Calculated properties

| formula | symmetry | theory | result |
|---|---|---|---|
| MgNiSb | P4/nmm | r2SCAN+rVV10 | density 6.27 g/cm³; energy above competing phases 56 meV/atom; cohesive energy 3.55 eV/atom; states at Fermi level 0.44 per eV per atom |
| Lu2Pd2Sn | P4/mbm | r2SCAN meta-GGA | density 10.91 g/cm³; energy above competing phases -8 meV/atom; cohesive energy 4.96 eV/atom; states at Fermi level 0.49 per eV per atom |
| Li3LaO | Cmcm | r2SCAN meta-GGA | energy of formation -1.17 eV per atom |
| HfFe2Si2 | I4/mmm | r2SCAN meta-GGA | density 8.21 g/cm³; energy above competing phases 40 meV/atom; cohesive energy 5.50 eV/atom; states at Fermi level 0.26 per eV per atom |
| GeTa4Te4 | Ibam | DFT (PBE) | density 7.94 g/cm³; cohesive energy 5.47 eV/atom; states at Fermi level 0.11 per eV per atom |
| Cs2K3TlO4 | P21/m | r2SCAN meta-GGA | energy of formation -1.22 eV per atom |
| RbH2AsO4 | I-42d | r2SCAN meta-GGA | volume 14.0 Å³ per atom |
| MgB | P6_3/mmc | r2SCAN meta-GGA | energy of formation -0.12 eV per atom |